At the binary-encounter-Bethe (BEB) theory on Hartree-Fock orbitals with an ωB97M-V threshold level, gaseous Si(OEt)4 (name: tetraethoxysilane (TEOS)) (remark: not checked against measurements) shows a peak total electron-impact ionisation cross-section of 29.2 Å² and a peak position of the electron-impact ionization cross section of 83 eV.
At the binary-encounter-Bethe (BEB) theory on Hartree-Fock orbitals with an ωB97M-V threshold level, gaseous Rh(acac)2 (name: bis(acetylacetonato)rhodium) (remark: not checked against measurements; Hartree-Fock's electronic state may differ from DFT's) shows a peak total electron-impact ionisation cross-section of 32.5 Å² and a peak position of the electron-impact ionization cross section of 84 eV.
At the binary-encounter-Bethe (BEB) theory on Hartree-Fock orbitals with an ωB97M-V threshold level, gaseous TaOCl2 (name: dichlorooxotantalum) (remark: not checked against measurements; Hartree-Fock's electronic state may differ from DFT's) shows a peak total electron-impact ionisation cross-section of 10.9 Å² and a peak position of the electron-impact ionization cross section of 78 eV.
According to binary-encounter-Bethe (BEB) theory on Hartree-Fock orbitals with an ωB97M-V threshold, gaseous InH(NH2) (name: amidohydridoindium) (remark: not checked against measurements) has a peak total electron-impact ionisation cross-section of 7.33 Å² and a peak position of the electron-impact ionization cross section of 73 eV.
According to binary-encounter-Bethe (BEB) theory on Hartree-Fock orbitals with an ωB97M-V threshold, gaseous SiF3(OH) (name: trifluoro(hydroxy)silane) (remark: not checked against measurements) has a peak total electron-impact ionisation cross-section of 6.36 Å² and a peak position of the electron-impact ionization cross section of 116 eV.
At the binary-encounter-Bethe (BEB) theory on Hartree-Fock orbitals with an ωB97M-V threshold level, gaseous SnCl2(OH2) (name: aquadichlorotin) (remark: not checked against measurements) shows a peak total electron-impact ionisation cross-section of 12.3 Å² and a peak position of the electron-impact ionization cross section of 68 eV.
At the binary-encounter-Bethe (BEB) theory on Hartree-Fock orbitals with an ωB97M-V threshold level, gaseous HfCl3I (name: trichloroiodohafnium) (remark: not checked against measurements; Hartree-Fock's electronic state may differ from DFT's) shows a peak total electron-impact ionisation cross-section of 17.3 Å² and a peak position of the electron-impact ionization cross section of 66 eV.
According to binary-encounter-Bethe (BEB) theory on Hartree-Fock orbitals with an ωB97M-V threshold, gaseous ReO3 (name: rhenium trioxide) (remark: not checked against measurements; its ionization threshold is unsure; Hartree-Fock's electronic state may differ from DFT's) has a peak total electron-impact ionisation cross-section of 7.22 Å² and a peak position of the electron-impact ionization cross section of 100 eV.
At the binary-encounter-Bethe (BEB) theory on Hartree-Fock orbitals with an ωB97M-V threshold level, gaseous ZnCpMe (name: (cyclopentadienyl)(methyl)zinc) (remark: not checked against measurements) shows a peak total electron-impact ionisation cross-section of 16.3 Å² and a peak position of the electron-impact ionization cross section of 76 eV.
According to binary-encounter-Bethe (BEB) theory on Hartree-Fock orbitals with an ωB97M-V threshold, gaseous SiMe2(NMe2) (name: (dimethylamido)dimethylsilicon) (remark: not checked against measurements) has a peak total electron-impact ionisation cross-section of 17.1 Å² and a peak position of the electron-impact ionization cross section of 71 eV.
At the binary-encounter-Bethe (BEB) theory on Hartree-Fock orbitals with an ωB97M-V threshold level, gaseous MoH2F (name: fluorodihydridomolybdenum) (remark: not checked against measurements; Hartree-Fock's electronic state may differ from DFT's) shows a peak total electron-impact ionisation cross-section of 6.52 Å² and a peak position of the electron-impact ionization cross section of 82 eV.
At the binary-encounter-Bethe (BEB) theory on Hartree-Fock orbitals with an ωB97M-V threshold level, gaseous Ir(Me-amd)(CO) (name: carbonyl(N,N'-dimethylacetamidinato)iridium) (remark: not checked against measurements; Hartree-Fock's electronic state may differ from DFT's) shows a peak total electron-impact ionisation cross-section of 23.3 Å² and a peak position of the electron-impact ionization cross section of 78 eV.